According to HSE06 ΔSCF on r2SCAN+rVV10 geometries, a surface Zn atom (bonded to 3 O, and to Cl of the adsorbate; 1.5 Å below the adsorbate-free surface's top heavy atom) beside reacted Cl2 (split into Cl (on Zn) and Cl (on O and Zn)) on clean a-InGaZnO4 slab (θ = 0.86 nm⁻²) (remark: its lab check passed, but had no case like this; one small patch, and a learned potential made the glass; its calibration, in a metal, may not carry over; other products may be lower) has a Zn 2p3/2 core-electron binding energy (CEBE) from the adsorbate-free substrate's vacuum level on a scale anchored to one measured line of 1027.61 eV.